{"formula": "CaEu2UO6", "sg": "P21/c, monoclinic", "xc": "DFT-r2SCAN", "magnetic moment per atom [μB/atom]": 1.40}
{"formula": "Cr3FeAs4", "sg": "P2/m", "xc": "DFT-r2SCAN", "magnetic moment per atom [μB/atom]": 0.81}
{"formula": "Fe8RuS8", "sg": "Fm-3m, cubic", "xc": "DFT-r2SCAN", "magnetic moment per atom [μB/atom]": 0.00}
{"formula": "Na3Ce3ThS8", "sg": "R-3m, rhombohedral", "xc": "r²SCAN+rVV10", "magnetic moment per atom [μB/atom]": 0.07}